Calculated properties

reactant complex of the gas-phase oxidative addition Ir(Me-amd)(CO)2 + CH3CH2I → Ir(Me-amd)(C2H5)I(CO)2, singlet; Me-amd: N,N'-dimethylacetamidinate by ωB97X-D3(BJ) => interatomic distance R(C-I) for the bond cleaved during the reaction 2.13 Å, carbon-iodine bond order from Mayer analysis for the bond that the reaction breaks 1.02, r(Ir–C) for the bond made in the reaction 3.73 Å, MBO(Ir–C) for the bond formed during the reaction 0.00, r(Ir–I) for the bond made in the reaction 4.96 Å, MBO(Ir–I) for the bond formed during the reaction 0.00